When ordered MgPtAl0.5Ga0.5 [P-3m1, no. 164] (2 + 2 superlattice) is calculated with DFT-HSE06, the calculated band gap is 0.00 eV.